First-principles data

We ran HISS+SOC on HgTi2Cl4 [C2/m] (under 1 GPa) and found that its calculated direct gap E_g,dir is 0.967 eV.
When AcScTeO6 [P312] (+2% uniaxial strain along [0001]) is calculated with DFT-HSE06, the calculated direct gap E_g,dir is 4.887 eV, the E_strain is 2.203 meV/atom and the σ_uniaxial (tensile > 0) is 2.436 GPa.
We ran TASK on AlSr2O3H [I4mm] and found that its calculated direct gap E_g,dir is 6.106 eV.
When PtS2 [P6_3mc] is calculated with HSE06+D3(BJ), the calculated direct gap E_g,dir is 1.903 eV.
When AlKH2 [Cmcm] is calculated with RS-DDH, the calculated direct gap E_g,dir is 2.172 eV.
When Al3NP2 [P63mc] (at 5 GPa) is calculated with BLYP, the calculated direct gap E_g,dir is 0.330 eV.
We ran DFT-HSE06 on NbLa2LiO6 [P2_1/c] ([001]–[010] shear strain: +1.5%) and found that its calculated direct gap E_g,dir is 5.221 eV, its E_strain is 0.613 meV/atom and its shearing stress is 1.017 GPa.
As measured, ZnGeP2 (I-42d) has a smallest direct gap of 2.34 eV (300 K, reflectance spectra). When chalcopyrite ZnGeP2 is calculated with DFT-r2SCAN, the calculated direct gap E_g,dir is 1.626 eV.
When AlHgAsSe [R3m] is calculated with HSEsol, the calculated direct gap E_g,dir is 0.987 eV.
When AlGa3P2As2 [Pmm2] (under 1.5 GPa) is calculated with DFT-HSE06, the calculated direct gap E_g,dir is 2.069 eV.
We ran DD-r²SCANH on KTlS [P3m1] and found that its calculated direct gap E_g,dir is 2.834 eV.
We ran MN12-SX on NbBiSr2O6 [R-3] and found that its calculated direct gap E_g,dir is 3.301 eV.
When HgAg2GeSe3Te [Cm] is calculated with DFT-HSE06, the calculated direct gap E_g,dir is 0.465 eV and the hole effective mass m_h* harmonically averaged over directions is 0.174 m_e.
When Cu2LuLaO2Te2 [P4mm] (fixed LaLuCu2O2Se2 cell) is calculated with DSH+SOC, the calculated direct gap E_g,dir is 2.202 eV.
We ran r²SCAN+SOC on AgLuSeTe [R-3m] and found that its calculated direct gap E_g,dir is 1.909 eV.
Experiment gives Al0.5In0.5N (alloy, wurtzite, P63mc) an optical gap of 2.56 eV (film, sputtered on sapphire, degenerate n-type 10^20-10^21 cm-3, Burstein-Moss shifted). We ran DFT-HSE06 on InAlN2 [Pmn21] (+1.6% uniaxial strain along [010], other dimensions held) and found that its calculated direct gap E_g,dir is 2.095 eV.